Compound	Space group	Theory	Remark	Result
AuCuSn8	C222	LDA	doubtful	average DOS within approximately ±0.2 eV of the Fermi level 0.460 states/eV per atom
CoRu	R-3m, No. 166	PBEsol	not the ground state	average DOS within approximately ±0.2 eV of the Fermi level 1.340 states/eV per atom; average vF 4.151 10⁵ m/s; spin polarization near EF -9.92 %; max. atomic spin moment ms 1.008 Bohr magnetons; relative energy vs. the Pm polymorph 20.30 meV atom⁻¹
CoNiSi2	P4/mmm	PBE	-	average DOS within approximately ±0.2 eV of the Fermi level 0.531 states/eV per atom; average vF 4.030 10⁵ m/s
Bi2P2Se3	R-3m, No. 166	RPBE	-	average DOS within approximately ±0.2 eV of the Fermi level 0.311 states/eV per atom